Simulation summary

We ran r²SCAN + T-matrix and Boltzmann transport on a substitutional H impurity at the C site in 4H-silicon carbide (polytype 4H, site C(k), defect charge -1, H off-site after relaxation, free-carrier scattering excluded, 1E20 defects/cm3, directional avg.) (remark: this method missed its lab check on dopants that give free carriers; rough, as a distortion around the defect is nearly unstable) and found that its lattice thermal conductivity at 300 K with defect scattering from the mass difference only is 410 W/mK. When an O atom (bonded to 1 In and 2 Ga; 2.75 Å from the defect) at an O vacancy with one H 2.2 Å away (charge -1; as H on metal; the missing O was bonded to 1 In, 1 Ga and 1 Zn; the metals nearest to the vacant site are In at 1.6 Å, Ga at 1.7 Å, Zn at 2.5 Å, Zn at 2.7 Å and Ga at 3.7 Å) in a-InGaZnO₄ is calculated with HSE06 on r²SCAN geometries (remark: such values missed their lab check; a learned potential made the glass; metals trap two of the electrons, and in HSE06 such forms are almost never as stable as charge +1), the ¹⁷O quadrupolar coupling constant C_Q is 5.12 MHz. When the polar Pca2₁ phase of HfO₂ with 6.25 cat.% Y and compensating vacancies on 1.56% of O sites (epitaxial constraint: polar phase (111), biaxial strain 0%, orientation of lowest energy for this phase, 1 SQS, Hf₃₀Y₂O₆₃) is calculated with PBEsol (remark: not checked against measurements), the energy difference from the polar Pca2_1 film, E − E_film(Pca2_1) is 0.0 meV per formula unit. We ran PBEsol on wurtzite AlN co-doped with Li (12.5% of cation sites) and Ta (12.5% of cation sites) (0 GPa, one Al₃₆Li₆Ta₆N₄₈ quasirandom supercell, lowest of the unconstrained ferroelectric switching paths found, 48 formula units) (remark: not checked against measurements) and found that its ferroelectric switching barrier is 11.5 meV per formula unit. When a W atom (in Cl4W; bonded to 4 Cl, and to 2 O of the surface) of the adsorbed product of the step O-H* + O-WCl5* → (O)2WCl4* + HCl (earlier: WCl6 binds at O-H and loses Cl as HCl) on amorphous SiO₂ bearing 4.1 OH groups per square nanometer (at a coverage of 0.69/nm²) is calculated with r²SCAN ΔSCF on r²SCAN+rVV10 geometries (remark: its lab check passed, but had no case like this; one small patch, and a learned potential made the glass; the surface is metastable, as it has a lower form; its calibration, in a metal, may not carry over; the product may have lower forms; less sure, as electrons probably drifted into a level that the hole pulls down; functionals disagree widely; less sure for a transition metal in a compound), the BE(W 4f7/2) relative to E_vac of the surface prior to adsorption (single-line experimental calibration) is 42.38 eV. When a Nb–vacancy defect pair (Nb_Zr–Va_O) in monoclinic zirconia (P2₁/c) (charge -2, spin 1/2, on the O site with 4 Zr at a mean 2.21 Å, about C1 symmetry, nucleus: Zr with 6 O at 2.08 to 2.26 Å, 3.2 Å from the atom with the most spin) is calculated with HSE06 (remark: hardly checked against measurements for such a metal; the isotropic part lacks core polarization), the anisotropic component (A∥ − A_iso)/2 of the ⁹¹Zr hyperfine tensor is 1.70 MHz. We ran rev-vdW-DF2 on the reaction Ru(CH2CHCHCH2)(PhEt)* → Ru(CH2CHCHCH)(PhEt)* + H* on Ru(0001) precovered with 3.8 NH per nm² (1.59 nm² cell, PhEt: ethylbenzene) and found that its ZPE correction to Ea,fwd is -0.15 eV. When B on Al's site next to Si on Al's site in wurtzite AlN (P63mc) (charge 0, spin 1/2, about C1 symmetry, nucleus: Al with 4 N at 1.89 to 1.92 Å, 3.11 Å from the atom with the most spin) is calculated with r²SCAN on HSE06 geometries, the quadrupole coupling constant CQ(²⁷Al) is 2.01 MHz and the Voronoi spin population of the atom is 0.014 electrons. We ran RPBE on copper segregated at the Mo(110)∥Si-terminated 3C-SiC(111) coincidence interface (0.84 nm² of interface per solute atom, surface cell ratio 6:5, relative rotation 19.5°, residual SiC strain 2.3% / 0.2%) (remark: the same calculation in r2SCAN missed its lab check; an idealized interface, with no sites tried inside the SiC) and found that its change in ideal work of separation per segregant atom, Rice-Wang thermodynamic model, segregant on the Mo fracture surface (negative if embrittling) is -0.76 eV. We ran RPBE//rev-vdW-DF2 on the reaction cod* → cyclo[CCH2CH2CHCHCH2CH2CH]* + H* on Ir(100) (cod: 1,5-cyclooctadiene) and found that its Ea from the adsorbed reactant is 0.60 eV and its energy of the activated complex relative to the reactant in the gas phase is -0.22 eV. We ran rev-vdW-DF2//r²SCAN+rVV10 on the etch step (*N)SiF3 + HCl(g) → *NH + SiClF3(g) (HCl breaking the last Si-N back bond; once the site has reacted with 2 HF) on a-Si₃N₄ surface model with 4.3 NH₂ sites and 4.3 NH sites per nm² (reacting Si initially has nearest neighbors F at 1.57, 1.58 and 1.59 Å and N at 1.68 Å and loses its bond to the one at 1.68 Å, 1.16 nm² cell) (remark: r2SCAN+rVV10 missed its lab check on barriers; a higher saddle may lie on the way; a proton is already shared or passed in the adsorbed state; its edge-sharing tetrahedra may be unusually reactive; one patch of a glass that a learned potential made; one site of one small amorphous model; the reference surface relaxed to a lower form; the surface is metastable, as it has a lower form) and found that its E_act (adsorbed reactants → TS) is 3.10 eV. When an O atom (bonded to 3 In and 1 Zn; 2.76 Å from the defect) at an O vacancy holding one H (charge -1; as H on metal; the missing O was bonded to 1 In, 1 Ga and 2 Zn; nearest metals Ga at 2.0 Å, Zn at 2.1 Å, Zn at 2.1 Å, In at 2.5 Å and Ga at 3.3 Å) in amorphous In-Ga-Zn oxide (In:Ga:Zn = 3:1:2) is calculated with HSE06 on r²SCAN geometries (remark: such values missed their lab check; a learned potential made the glass; it may ionize in a larger cell; metals trap two of the electrons, and in HSE06 such forms are almost never as stable as charge +1), the ¹⁷O quadrupolar coupling constant C_Q is -2.53 MHz. When PbSnSSe in SnS-type monolayer form, Sn and S up, Pb and Se down (polar displacement along the zigzag axis, polar-form lattice) is calculated with r²SCAN+rVV10 (remark: not checked against measurements), the energy relative to the polar phase is 63.63 meV per 4-atom cell. When the reaction Mo(PhMe)2(g) + 20/3 (CH3)2NNH2(g) → Mo(s) + 20/3 CH3NCH2(g) + 20/3 HCN(g) + 22/3 CH4(g) is calculated with optB88-vdW//rev-vdW-DF2 (remark: this method missed its lab check, putting depositions too far uphill), the ZPE-uncorrected reaction energy (electronic energies only) is 3.40 eV, the reaction free energy at 200 °C with each gas at 1 bar is -8.23 eV, the reaction free energy at 300 °C with each gas at 1 bar is -10.34 eV and the reaction free energy at 400 °C with each gas at 1 bar is -12.44 eV. When a substitutional Zr impurity at the Mg site in rock-salt magnesium oxide (charge 0, spin 1, about D4h symmetry, nucleus: O with 6 Mg at 2.09 to 2.11 Å, 4.71 Å from the atom with the most spin, mean of 8 alike) is calculated with HSE06, the isotropic ¹⁷O hyperfine constant A_iso is -0.61 MHz, the anisotropic ¹⁷O hyperfine coupling constant b (A∥ = a + 2b) is -0.14 MHz, the ¹⁷O quadrupolar coupling constant CQ is 0.19 MHz, the EFG asymmetry (Vxx − Vyy)/Vzz is 0.30 and the Voronoi spin population of the atom is 0.001 electrons. When an O vacancy with 2 N in place of 2 O beside it near the interface of amorphous SiO2 on amorphous InGaZnO4 (3.3 Å into the amorphous InGaZnO4 from interface 1) is calculated with HSE06 (remark: one site in one model; the glass itself may hold the carrier; includes a wider rearrangement of the stack; an unsure charge correction; this method missed its lab check), the E(+6/+5) − EV, with EV of amorphous InGaZnO₄ is 1.74 eV and the E(+5/0) − EV, with EV of amorphous InGaZnO₄ is 2.18 eV. We ran r²SCAN with half a core hole on an O atom (neighbours Ga at 1.83 Å (which has 4 O), Ga at 1.86 Å (4 O), In at 2.27 Å (5 O); 3.31 Å from the defect) at an O vacancy (charge 0; the missing O was bonded to 3 Ga; nearest metals Ga at 1.7 Å, Ga at 2.2 Å, Ga at 2.2 Å, Ga at 3.4 Å and Ga at 3.5 Å) in amorphous In-Ga oxide (In:Ga = 1:5) (1 eV broadening, energy scale calibrated to ZnO's measured peak) (remark: not checked against measurements; a learned potential made the glass; includes a lasting rearrangement of the glass) and found that its O K-edge absorption cross section at the 1st of 4 peaks is 1.03 Mb, its O K-edge absorption cross section at the 2nd of 4 peaks is 1.00 Mb, its absolute height of the 3rd of 4 oxygen K-edge absorption peaks is 0.94 Mb and its cross section at the 4th of 4 maxima in the O K-edge XANES is 0.50 Mb. When interstitial He diffusion in titanium disilicide (Cmcm) is calculated with RPBE on rescaled r²SCAN geometries (remark: not checked against measurements; the barrier within one plane is at rougher settings; reaching this path from the most stable site may cost more), the diffusion barrier in the (010) plane without zero-point correction is 1.07 eV and the energy barrier to diffusion parallel to the (010) plane with zero-point vibrational energy from r2SCAN is 1.03 eV. We ran PBEsol on HSE06 geometries on a Sn–vacancy defect pair (Sn_Ge–Va_Si) in zinc-blende SiGe (an ordered alloy, charge +1, spin 1/2, about Cs symmetry, nucleus: Ge with 3 Si at 2.40 to 2.44 Å, 3.86 Å from the atom with the most spin, mean of 2 alike) (remark: sensitive to the k-mesh) and found that its Voronoi spin population of the atom is 0.048 electrons. When gas-phase ligand exchange between Co(CH₂CHCH₂)(CO)₃ and SiH₂I₂ to form CoI(CO)₃ and SiH₂ICH₂CHCH₂ is calculated with PW6B95-D3(BJ)//ωB97X-D3(BJ) (remark: not checked against measurements; part of the path wasn't followed, so the barrier may be higher), the ΔH‡ (298 K, singlet path, vs. separated reactants) is 88.3 kJ/mol. When the insertion channel of the gas-phase SiCl₂ + Ti(CH₃)Cl₃ reaction leading to Ti(SiCl₂CH₃)Cl₃ is calculated with transition-state theory with Eckart tunneling on CCSD(T)//ωB97X-D3(BJ) (remark: the same calculation in ωB97M-V missed its lab check on rates; may be far slower at low pressure; its basis overbinds saddles with such heavy atoms, so the barrier is probably too low), the decadic logarithm of the reaction rate constant in cm³ per molecule per second at 100 °C in the high-pressure limit is -15.2, the decadic logarithm of the reaction rate constant in cm³ per molecule per second at 200 °C in the high-pressure limit is -15.1, the decadic logarithm of the reaction rate constant in cm³ per molecule per second at 300 °C in the high-pressure limit is -15.0 and the decadic logarithm of the reaction rate constant in cm³ per molecule per second at 400 °C in the high-pressure limit is -14.9. When a shorted FeCAP made of (111)-oriented Pca21 HfO₂ and Ru(0001) electrodes (6 cation planes thick, hcp Ru strained to fit the film, abrupt single-domain model, polarization counted from cubic fluorite, with 1/2 O removed for each outermost cation at its top interface, polarized toward the top interface) is calculated with RPBE on r²SCAN+rVV10 geometries (remark: the same calculation in HSE06 missed its lab check), the electron SBH at the interface on the tail side of the polarization vector is 1.86 eV, the EC − EF at the interface that the polarisation points towards is 1.71 eV, the Φp (P pointing away from the interface) is 2.67 eV and the hole barrier height for polarization directed toward the interface is 2.82 eV. We ran HSE06 on r²SCAN geometries on an O atom (bonded to 1 In and 3 Zn; 2.90 Å from the defect) at interstitial H (charge -1; as H on metal; nearest metals Zn at 1.6 Å, Zn at 1.7 Å, Zn at 2.4 Å, Zn at 2.5 Å and In at 3.1 Å) in amorphous indium zinc oxide with an atomic In:Zn ratio of 1:5 (remark: such values missed their lab check; a learned potential made the glass; usually not the lowest form at this charge) and found that its ¹⁷O quadrupolar coupling constant C_Q is -2.27 MHz. We ran DD-PBE0 on HSE06 geometries on an Ag–Si defect pair (Ag_Zn–Si_Zn) in wurtzite zinc oxide (charge +2, spin 1/2, about C1 symmetry, nucleus: Ag with 3 O at 2.06 to 2.13 Å, part of the defect and with the most spin) (remark: transition-metal guests' couplings missed their lab check; the orbital term is left out, and may be large) and found that its isotropic ¹⁰⁷Ag hf constant is 92.3 MHz and its ¹⁰⁷Ag dipolar hyperfine coupling T (A∥ = a_iso + 2T) is 27.2 MHz. When B on Si's site next to P on Si's site in HfSiO4 (I41/amd) (charge +1, spin 1/2, about Cs symmetry, nucleus: O with 1 B at 1.46 Å and 2 Hf at 2.15 to 2.20 Å, 2.5 Å from the atom with the most spin, mean of 2 alike) is calculated with HSE06, the ¹⁷O HFC principal value Aii (lowest in magnitude) is 3.42 MHz, the intermediate-magnitude principal value of the ¹⁷O hyperfine tensor is 3.65 MHz, the largest-magnitude principal value of the ¹⁷O hyperfine tensor is -19.5 MHz and the A_iso^core(¹⁷O) is 6.21 MHz. When H at an interstitial site in amorphous In-Si-Zn oxide (In:Si:Zn = 3:1:2 at. ratio) (0 charge state, H–Zn and H–In bond lengths 1.82 and 2.22 Å, shortest H···O distance 2.11 Å) is calculated with r2SCAN (remark: a learned potential made the glass), the H Bader charge is -0.15 e. When a Ga atom (bonded to 4 O; 3.14 Å from the defect) at an O vacancy holding one H (charge +1; as H on metal; the missing O was bonded to 3 In; nearest metals In at 2.0 Å, In at 2.1 Å, In at 2.4 Å, Ga at 3.1 Å and Zn at 3.3 Å) in amorphous In-Ga-Zn oxide (In:Ga:Zn = 2:3:1) is calculated with r2SCAN (remark: such values missed their lab check; a learned potential made the glass), the gallium-71 quadrupolar coupling C_Q is -15.1 MHz and the electric-field-gradient (EFG) asymmetry η is 0.82. We ran ωB97M-V//ωB97X-D3(BJ) on the reactant complex of the gas-phase ligand exchange HfHI3 + BH3 → HfH2I2 + BH2I (singlet) (remark: not checked against measurements) and found that its H_rel (298 K, separated reactants as zero) is -215.9 kJ/mol. We ran r²SCAN on HSE06 geometries on a N–N defect pair (N_O–N_O) in cubic yttrium oxide (charge +1, spin 1/2, about C2 symmetry, nucleus: O with 4 Y at 2.24 to 2.33 Å, 2.97 Å from the atom with the most spin, mean of 2 alike) (remark: in a test radical the isotropic part was over 25% off the all-electron value) and found that its isotropic ¹⁷O hyperfine constant A_iso is 0.79 MHz and its anisotropic ¹⁷O hyperfine coupling constant b (A∥ = a + 2b) is -0.10 MHz. When the elementary step HfF₄* → HfF₃* + F* at the Hf/N-terminated (100) surface of HfN is calculated with RPBE//rev-vdW-DF2, the Ea from the adsorbed reactant is 1.19 eV and the energy of the activated complex relative to the reactant in the gas phase is -0.88 eV. When subsurface fluorine occupying an interstitial position in Si-terminated NiSi₂(111) (F coverage 5.9 atoms/nm² (3 per cell), most weakly bound atom at its most stable subsurface site within 2.58 Å of the surface, the rest staying adsorbed) is calculated with r²SCAN+rVV10 on rescaled rev-vdW-DF2 geometries (remark: the same calculation in rev-vdW-DF2 missed its lab check on pure metals), the relative energy (on-surface fluorine taken as zero) is 3.42 eV. When a Si–Zn defect pair (Si_Ga–Zn_Ga) in zinc-blende gallium phosphide (charge 0, Cs symmetry, local vibrational mode: the 3rd highest of 3) is calculated with HSE06 at r²SCAN's lattice, the ω_harm (64-site cell, 1 k-point) is 460 1/cm.